SO2 adsorbed on Si(100)-(2×1), with one Cl on each dimer atom, coverage 0.85 per nm², reacted: 1 of its O on 1 Si, its S on 1 Si, inserted into a surface bond, and in the surface 1 Si-Si bond opened
functional: HSE06-D3//r²SCAN+rVV10
remark: not checked against measurements; other products may be lower
ΔE_ads, reactive, from the gas phase (exothermic < 0): -0.33 eV

ZnO (zinc oxide) in #186, WZ, [10-10] tension, other σij = 0
functional: r2SCAN
elastic modulus E in the small-strain limit: 121 GPa

4H-SiC, Ni interstitial defect (Niᵢ), 4H polytype, charge +2, spin 1, about C3v symmetry, nucleus: Si with 4 C at 1.87 to 1.93 Å, 3.78 Å from the atom with the most spin, mean of 3 alike
functional: DD-PBE0 on HSE06 geometries
remark: the isotropic part lacks core polarization
A_iso(²⁹Si): -5.27 MHz
silicon-29 dipolar hyperfine coupling constant (A∥ − A_iso)/2: -1.06 MHz

reaction Al(CH3)3* → Al(CH3)2* + CH3* on Al-terminated θ-CuAl2(001) precovered with 1.6 hfac per nm², 1.83 nm² cell, hfac: hexafluoroacetylacetonate
functional: r²SCAN+rVV10//rev-vdW-DF2
remark: the same calculation in rev-vdW-DF2 missed its lab check on clean surfaces' barriers; the barrier may be far too high, as the path may not begin at the reactant's lowest pose; the surface itself rearranges; the layer rearranges into a higher form than its reference, and a lower one may exist; the clean surface's cell may differ in width
difference in gas-referenced transition-state energy between the covered and clean surfaces (covered − clean): 0.10 eV

decomposition of adsorbed SiH₂OH to adsorbed SiH₂ and adsorbed OH on the Ru(0001) surface
functional: harmonic transition-state theory on rev-vdW-DF2
remark: this method missed its lab check on barriers; the barrier may be far too high, as the path may not begin at the reactant's lowest pose
log10 of the reverse rate constant in s⁻¹ at 300 °C, per site at unit coverages: 8.5

gaseous BeF2, name: beryllium difluoride
functional: binary-encounter-Bethe (BEB) theory on Hartree-Fock orbitals with an ωB97M-V threshold
remark: not checked against measurements; its ionization threshold is unsure
total ionization cross section at an incident electron energy of 20 eV: 0.391 Å²
total ionization cross section at an incident electron energy of 30 eV: 1.50 Å²
total ionization cross section at an incident electron energy of 50 eV: 2.69 Å²
total ionization cross section at an incident electron energy of 70 eV: 3.21 Å²
total ionization cross section at an incident electron energy of 100 eV: 3.47 Å²
total ionization cross section at an incident electron energy of 200 eV: 3.21 Å²

amorphous HfO₂ (6.7 OH/nm²) after the reaction Ru(dmbd)(CO)₃ → Ru(dmbd)(CO)₂* + CO, reaction Ru(dmbd)(CO)2* + H2 → RuH(CO)2(dmbd·H)* (and then RuC8H12O2 leaves to the gas), 1.19 nm² of surface per supercell
functional: HSE06-D3(BJ)//r²SCAN+rVV10
remark: not checked against measurements; one patch of a glass that a learned potential made; the precursor's own reaction is doubtful; the saddle may be that of another motion
energy barrier with respect to the adsorbed state: 0.95 eV
transition-state level, with the zero of energy at the separated reactants: 0.85 eV

formation of cyclo[CCH(O)CHCHCH]* and H* from cyclo[CH(O)CHCHCHCH]* on the Rh(211) facet
functional: rev-vdW-DF2
remark: this method missed its lab check
activation energy from the adsorbed reactant: 0.64 eV

antipolar Pbca ZrO₂ (011) slab in vacuum (8 cation layers), indices defined for lattice constants 10.1, 5.3, 5.1 Å, nothing adsorbed
functional: r²SCAN+rVV10
remark: not checked against measurements
in-plane surface stress τ in the direction of the 7.32 Å cell vector (positive in tension): 5.33 N/m
surface stress perpendicular to the 7.32 Å cell edge (tensile positive): -0.57 N/m
shear surface stress abs(f12) (axis 1 along the 7.32 Å lattice vector): 1.63 N/m

hydrolytic cleavage of the silicon–oxygen bond of the SiO₂ model compound SiF₃-OSi(OSiH₃)₃ by H₃O⁺ in aqueous acid, with 3 extra explicit water molecules and 1 M etchant, via an associative route
functional: ωB97M-V/SMD//B3LYP-D4
remark: this method missed its lab check; probably too high, as the hydronium must stay beside the bond
complexation free energy at 25 °C (reactant complex minus separated reactants): 39.4 kJ mol⁻¹
Gibbs free energy change at 25 °C from the separated reactants to transition state 1 (Si-O bond-forming step): 57.3 kJ mol⁻¹
free energy of intermediate 1 (adduct) at 25 °C with respect to the separated reactants: 47.6 kJ mol⁻¹
G_rel of intermediate 2 (adduct, 25 °C, reference: reactants at infinite separation): 57.1 kJ mol⁻¹
ΔG(TS3, H transfer) vs. separated reactants at 25 °C: 61.0 kJ mol⁻¹
G_rel of the 3rd intermediate (adduct, T = 25 °C, zero at isolated reactants): 55.8 kJ mol⁻¹

gas-phase reaction CoCp(CO) + Si(NH2)(OSiH3)3 → CoH(NHSi(OSiH3)3)Cp(CO), second reactant: a molecular model of an amino group on oxide; surface modeled: silicon oxynitride
functional: ωB97X-D3(BJ)
q_Hirshfeld(Co) in the product: 0.11 e

a-InGaZnO (In:Ga:Zn = 2:1:2), O atom (neighbours Ga at 1.86 Å (which has 5 O), Ga at 1.91 Å (5 O), In at 2.15 Å (5 O)), pristine, quenched model 1, 1 eV broadening, energies calibrated against the measured ZnO peak
functional: LAK with a full core hole on r²SCAN geometries
remark: such values missed their lab check; a learned potential made the glass
X-ray absorption onset E_onset at the O K edge (0.25 Mb criterion): 532.21 eV
centroid energy of the O K-edge absorption spectrum between 528 and 548 eV: 538.95 eV
E_peak (O K-edge XAS, peak 1 of 3): 534.6 eV
O K-edge XAS peak position (peak 2 of 3): 538.1 eV
O K-edge absorption peak energy (3rd of 3 peaks): 541.8 eV

conversion of TiCl₂* and H* to TiCl* and HCl* on the Si-terminated (210) facet of TiSi (unit cell with b < c < a)
functional: optB88-vdW//rev-vdW-DF2
remark: the same calculation in rev-vdW-DF2 missed its lab check; a stray imaginary mode, so a lower structure may lie near; no saddle was found on the path
energy of the highest point on the proposed path relative to the reactants adsorbed separately: 2.59 eV

the reaction Si2H6* + F* → SiH3SiH2* + HF* on Si-terminated TaSi2(10-12)
functional: harmonic transition-state theory on r²SCAN+rVV10//rev-vdW-DF2
remark: the same calculation in rev-vdW-DF2 missed its lab check on barriers; an adsorbate has partly split; a lower path, on which other bonds change too, may exist; a much lower path may exist
log10(kf/s⁻¹) at 200 °C, per site at unit coverages: -11.1
log10(kf/s⁻¹) at 300 °C, per site at unit coverages: -6.5
log10(kf/s⁻¹) at 400 °C, per site at unit coverages: -3.3

elementary step *SiI + *H → *HI + *Si on the Ni-terminated (100) surface of δ-phase Ni₂Si (b < a < c setting)
functional: harmonic transition-state theory on optB88-vdW//rev-vdW-DF2
remark: the same calculation in rev-vdW-DF2 missed its lab check on barriers; the surface itself rearranges; a lower path, on which other bonds change too, may exist
log10 of the reverse rate constant in s⁻¹ at 300 °C, per site at unit coverages: 9.8

ZnInGaO4 in R3m, La on In's site, ordered model, neutral, 1e20 defects/cm³
functional: r²SCAN + T-matrix and Boltzmann transport
remark: this method missed its lab check; the real, disordered material conducts heat much less well
avg. phonon-defect scattering rate (ΔM only, f = 0.5 THz): 0.00068 ns⁻¹
avg. phonon-defect scattering rate (ΔM only, f = 1 THz): 0.011 ns⁻¹
avg. phonon-defect scattering rate (ΔM only, f = 1.5 THz): 0.069 ns⁻¹
avg. phonon-defect scattering rate (ΔM only, f = 2 THz): 0.28 ns⁻¹
avg. phonon-defect scattering rate (ΔM only, f = 3 THz): 5.6 ns⁻¹
avg. phonon-defect scattering rate (ΔM only, f = 4 THz): 5.5 ns⁻¹

otherwise clean Si(001)-2×1, with one P atom in the nearest like top site that isn't bonded to the site, reaction SiH3* → SiH2* + H* (decomposition of an adsorbed fragment; the group's H moves to a surface Si atom that is three or more bonds from its site, and its Si atom bonds to a surface Si atom that is two bonds from its site) at the two atoms of one dimer (Si-SiH3 and Si-H), 2.36 nm² cell
functional: r²SCAN+rVV10
remark: a bare dimer is flat rather than buckled in some state
H–Si distance for the bond formed in the reaction, in the product: 1.49 Å
length of the newly formed Si-Si bond in the product: 2.41 Å

homogeneous gas reaction in which ZrF₄ and Al(CH₃)₂Cl swap ligands to yield ZrClF₃ and Al(CH₃)₂F
functional: PW6B95-D3(BJ)//ωB97X-D3(BJ)
remark: not checked against measurements
heat of reaction ΔH at 298 K: -1.9 kJ mol⁻¹

*Al(CH₃O)(CH₃)₂ → *Al(CH₃)₂ + *CH₃O on the Al-terminated (110) facet of Al₃Ta
functional: harmonic transition-state theory on rev-vdW-DF2
remark: this method missed its lab check on barriers
log10 of the forward rate coefficient in s⁻¹ at 200 °C: 4.5
log10 of the forward rate coefficient in s⁻¹ at 300 °C: 5.9
log10 of the forward rate coefficient in s⁻¹ at 400 °C: 6.9
log10 of the reverse rate constant in s⁻¹ at 300 °C, per site at unit coverages: 10.1
log10 of the fraction of gas-phase collisions with the surface that lead to reaction at 300 °C: 0.0

Fe in Im-3m, cleavage on the (100) plane
functional: PBEsol
remark: this method missed its lab check; leaves out plastic flow and lattice trapping
minimum Griffith mode-I fracture toughness over crack-front directions: 1.33 MPa m^0.5
Griffith K_Ic for the toughest crack-front direction: 1.36 MPa m^0.5

CaSi (calcium silicide) in #63, Si-on-Ca antisite (Si_Ca)
functional: PBEsol + dilute-defect thermodynamics
remark: not checked against measurements
effective formation energy at 300 °C in the stoichiometric crystal: 1.94 eV
apparent activation energy of defect formation at 300 °C for a 0.2 at.% Ca excess: 5.09 eV
apparent activation energy of defect formation at 300 °C for a 0.2 at.% Si excess: 0.00 eV

BCl₂⁻ formation through loss of neutral NH₃ in DEA to gaseous BCl₂(NH₃)
functional: CCSD(T)//ωB97X-D3(BJ)
remark: not checked against measurements
0 K thermochemical limit for the reaction: -0.36 eV

a-InGaZnO (In:Ga:Zn = 10:1:1), In atom (bonded to 6 O; to 5 O without the defect; 3.74 Å from the defect) at an O vacancy (charge +2; the missing O was bonded to 4 In; nearest metals In at 2.1 Å, In at 2.3 Å, In at 2.7 Å, In at 2.9 Å and In at 3.2 Å)
functional: r2SCAN
remark: not checked against measurements; a learned potential made the glass; without the cell's charged background, about 0.2 eV higher per unit of positive charge; with the core hole its sign may differ
In 1s XPS binding energy shift (initial-state approximation) referenced to the mean of all In sites in the defect-free film: 0.01 eV
initial-state ΔBE(In 1s) vs. the same atom without the defect: -0.30 eV

amorphous SiO2 with 4.1 OH per nm², reaction O-H* + Hf(MeCp)2Me(OMe) → O-Hf(MeCp)2(OMe)* + CH4 (Hf(MeCp)2Me(OMe) = methoxo(methyl)bis(methylcyclopentadienyl)hafnium), 1.45 nm² cell
functional: ωB97M-V//r²SCAN+rVV10
remark: not checked against measurements; one patch of a glass that a learned potential made; the reference surface relaxed to a lower form; the slab has a lower form
reaction energy to the fully separated products, referenced to the separated reactants: -2.95 eV